Computed values

With GGA-PBEsol, we obtain for ruthenium silicide (Ru₂Si) [P6̄2m, #189] (at 5 GPa) a theoretical band gap of 0.00 eV.